Calculated properties

HSE03 run on (010)-oriented Ga2AlAsTe3 surface in Cm, #8, 6.1 Å film finished: computed minimum direct band gap = 0.470 eV
HSE06 run on Ga4AlN3P2 in C2, #5 finished: computed minimum direct band gap = 2.412 eV, directionally averaged hole effective mass (harmonic mean) = 0.435 m0
LDA run on (010)-oriented ordered In0.5Al0.5Se surface in P-1, #2, 15.1 Å film finished: computed minimum direct band gap = 1.274 eV
HSE06 run on In2HfCl2Br4 in C2/m, #12 finished: computed minimum direct band gap = 3.824 eV